Task: estimate the DFT-LDA result for Ti2Rh (I4/mcm) (on the lattice of Zr2Rh).
Answer: density of states N(E) averaged over approximately E_F ± 0.2 eV 1.604 states/eV per atom

Task: estimate the GGA-PBEsol result for L12 PtNi3 (Pm-3m).
Answer: density of states N(E) averaged over approximately E_F ± 0.2 eV 1.580 states/eV per atom, spin polarization around the Fermi energy -67.75 % and largest on-site spin moment 0.752 μB

Q: What does GGA-PBEsol give for Cu₃In₄ (I4/mmm, #139) (-1.5% isotropic strain within the (100) plane)?
A: The density of states N(E) averaged over approximately E_F ± 0.2 eV is 0.347 states/eV per atom, the energy relative to the unstrained structure is 0.809 meV per atom and the average in-plane stress (tensile positive) is -0.664 GPa.

Q: What does DFT-LDA give for Ag2Ga (P-62m)?
A: The density of states N(E) averaged over approximately E_F ± 0.2 eV is 0.266 states/eV per atom.